* Ir4Co (space group I4/m): BEEF-vdW electronic density of states near the Fermi level (within about 0.4 eV) 1.131 states/eV per atom, spin polarization around the Fermi energy -6.12 %, max. atomic spin moment ms 1.464 Bohr magnetons
* orthorhombic CN (space group Pnnm), carbon-site arsenic, 1-in-16 replacement: DFT (r2SCAN) substitution energy 7.25 eV
* monoclinic Sc3AsS2 (space group C2/m), arsenic-site phosphorus, 1-in-5 replacement: DFT (PBEsol) electronic density of states near the Fermi level (within about 0.4 eV) 0.430 states/eV per atom
* cubic IrSn2 (space group Fm-3m), iridium-site rhodium, 1-in-8 replacement: DFT (PBEsol) electronic density of states near the Fermi level (within about 0.4 eV) 0.439 states/eV per atom
* hexagonal Mg3Hf3Zr (space group P63/m), (0001) surface, 4.9 Å thick film: hybrid DFT (HSE06) computed energy band gap 0.00 eV
* BaSrSe2O6 (space group R-3): DFT (r2SCAN) computed widest gap in the density of states around EF 4.718 eV, computed electronic gap between occupied and empty levels 4.718 eV
* SrCu2SiS4 (space group I-42m): DFT (PBEsol) (remark: without LO-TO splitting) highest Γ-point phonon frequency 515 cm^-1
* tetragonal Zr2CrZn (space group P4/mmm), (1 1 0) surface, 11.5 Å thick film: DFT (r2SCAN) average nearest-neighbor distance 2.788 Å, geometric slab thickness excluding atomic radii 9.522 Å, minimum interatomic distance 2.708 Å